Simulation summary

near-interface Al_Hf in an a-HfO₂/a-Al₂O₃ stack, 1.1 Å from interface 2 in a-HfO₂, coordinated by 6 O; hybrid DFT (HSE06) (remark: one site in one model; a metastable level; includes a wider rearrangement of the stack; involves a charge at which the stack's own anions bond to each other; not converged with the cell's size; this method missed its lab check); ε(+1/0) − E_VBM, a-HfO₂: 1.19 eV; (+1/0) charge transition level below the CBM of amorphous HfO₂: 4.37 eV; ε(+1/0) − E_VBM, a-Al₂O₃: 0.94 eV; (+1/0) charge transition level below the CBM of amorphous Al₂O₃: 4.50 eV
N on O's site near the interface of amorphous HfO2 on amorphous SiO2, 0.7 Å into the amorphous HfO2 from interface 1, at a site bonded to 1 Hf + 1 Si; DFT (r2SCAN) (remark: one site in one model; the glass itself may hold the carrier; the same calculation in HSE06 missed its lab check); ε(+1/-1) − E_VBM, a-HfO₂: 0.77 eV